First-principles data

According to r2SCAN, MgLa₄ (I4/m, tetragonal) has a permittivity at 633 nm (ε1) of -18 and a permittivity at 633 nm (ε2) of 21.
At the r2SCAN+rVV10 level, AgGe₂Te₄ (P-42m, tetragonal) shows a permittivity at 633 nm (ε1) of 8.6 and a permittivity at 633 nm (ε2) of 8.4.
At the r2SCAN level, Pt₂NbTa (Cmmm, orthorhombic) shows a permittivity at 633 nm (ε1) of -6.5 and a permittivity at 633 nm (ε2) of 35.
At the r2SCAN level, La2CuGe3 (P-6m2) shows a permittivity at 633 nm (ε1) of -0.97 and a permittivity at 633 nm (ε2) of 25.